Calculated properties

rock-salt hafnium monoboride in Fm3̄m was studied in SevenNet-l3i5 (machine-learned potential) (remark: without LO-TO splitting), where its highest Γ-point phonon frequency equals 503 cm⁻¹.
BeCd₃S₃Se in R3m was studied in DFT (PBEsol), where its conduction-band effective mass equals 0.16 m0.
α-cristobalite SiO2 in P41212 was studied in r2SCAN meta-GGA (remark: doubtful: it includes the strain energy of another functional's geometry), where its energy per atom referenced to the Cmcm structure equals -17.55 meV atom⁻¹.
V₃TaO₈ in Amm2 (uniaxially strained by +1% along [010]) was studied in r2SCAN meta-GGA, where its N(E) within ~0.4 eV of EF equals 0.290 states/eV per atom, its spin polarization P close to the Fermi level equals 99.91 % and its largest local spin magnetic moment μ_spin equals 1.694 μB.
Within PET-MAD-S 1.6 (machine-learned potential), NbZr₂HfO₈ in Pmm2 (uniaxially strained by -3% along [100]) is found to have a mean atomic volume of 10.9 A^3/atom.
Cu₈HfSc₃ in R3m was studied in r2SCAN meta-GGA, where its E_form equals -0.18 eV per atom.
Experimentally, Ru (P63/mmc) has a shear modulus of 172 GPa and a Young's modulus of 414 GPa (annealed). Within r2SCAN meta-GGA, face-centered cubic ruthenium is found to have a N(E) within ~0.2 eV of EF of 1.038 states/eV per atom, an average band velocity magnitude at EF of 7.076 10⁵ m/s, a shear modulus (VRH average) of 201.2 GPa, a VRH Young's modulus of 502.8 GPa, a stiffness matrix element C11 of 510.6 GPa and a stiffness matrix element C12 of 246.1 GPa.
WNb₂TaSi₄ in R3m was studied in PET-OMAD-S (machine-learned potential) (remark: doubtful: it relaxed to a cell whose proportions differ from the given one's by over 8%; without LO-TO splitting), where its highest Γ-point phonon frequency equals 376 cm⁻¹.
double perovskite Pb₂ScSbO₆ ((001)-plane biaxial strain: +4.5%) was studied in revTPSS, where its theoretical Eg^dir equals 2.141 eV.
Nb₂ZrHfO₈ in Pmm2 (+2.25% biaxial strain in (001), no Poisson relaxation) was studied in DFT (PBEsol), where its theoretical band gap Eg equals 0.00 eV.
Within PBE+U, Cr2SnO5 in Cmc21 is found to have a mean atomic volume of 13.5 A^3/atom.
AlGaYN₃ in Cm (uniaxially strained by +3% along [100]) was studied in MACE-MPA-0 (machine-learned potential), where its strain energy equals 5.900 meV atom⁻¹ and its σ_uniaxial (tensile > 0) equals 4.842 GPa.